DFT results

1. ZrWTi₂C₄ [I4̄m2]: PET-MAD-S 1.6 (machine-learned potential) bulk modulus 247 GPa
2. NbRh [P4/mmm]: PET-OMAD-S (machine-learned potential) bulk modulus 218 GPa
3. half-Heusler HfNiSn: PET-OMAD-S (machine-learned potential) bulk modulus 123 GPa
4. GaAl₂N₃ [P3m1], (0001) in-plane biaxial strain of -1%: PBEsol bulk modulus 211 GPa